Simulation summary

Formula; System; Theory; Remark; Thermodynamically stable charge state with E_F at the 4H-SiC valence band maximum [e]; Equilibrium charge state at E_F = E_C in 4H-SiC [e]
missing Si atom near the SiO2/4H-SiC(11-20) interface; 0.7 Å into the 4H-SiC from interface 1, at a site bonded to 3 C + 1 O; r²SCAN; "one site in one model; shallow levels aren't counted; the defect moves or rebonds away from this site; includes a wider rearrangement of the stack; its rebonding leaves an atom further out short of a bond"; 2; -2